Stillinger-Weber (force field) predicts that Hg2SSe [R3m] (R3m order with 38% unlike pairs) has an E − E(R3m order, 25% unlike pairs) of 0.001 meV atom⁻¹.

HSE06 gives TiSiC₂ [R3m] (R3m site ordering, fraction of unlike pairs = 50%) (remark: doubtful: it includes the strain energy of another functional's geometry) an E − E(R3m order, 25% unlike pairs) of 49.26 meV atom⁻¹.